Calculated properties

compound  space group  method  result
AgNaO  Cmme, no. 67  r2SCAN, averaged at 300 K  average effective mass of holes 0.76 mₑ
Sn₂Pb₂S₃I₂  P3̄m1, no. 164  r2SCAN+rVV10, averaged at 300 K  average effective mass of holes 0.19 mₑ
Zn2BeO3  Cmc21  a calculation of effective masses (r2SCAN on HSE06's structure, without spin-orbit coupling)  average effective mass of holes 1.78 mₑ; conduction-band density of states effective mass 0.33 mₑ; smallest principal value of the conduction-band effective mass tensor 0.33 mₑ; maximum directional electron effective mass 0.35 mₑ; interband spacing to the next-higher band at the electron band edge 4.13 eV; m*_DOS,h 2.27 mₑ
BaMn2Sb2  P-3m1  r2SCAN, averaged at 300 K  average effective mass of holes 0.44 mₑ